Computed values

1. Re3SbS3 (R-3): r2SCAN meta-GGA formation energy from the elements -0.36 eV atom⁻¹
2. NdB6 (neodymium hexaboride) (Pm-3m): GGA-PBE theoretical density 4.91 g/cm^3, energy relative to competing phases -71 meV/atom, density of states at the Fermi energy 0.11 per eV per atom [measured: density 4.948 g/cm³]
3. TaZrBN (Cmcm): GGA-PBE magnetic moment per atom 0.00 μ_B/atom
4. V5OsBeSi (Pmm2): r2SCAN meta-GGA largest atom-resolved magnetic moment 0.12 μ_B, volume magnetization μ0M 0.06 T, absolute DOS spin polarization at EF 18 %, FM stabilisation energy against the most favourable competing order 1 meV per magnetic atom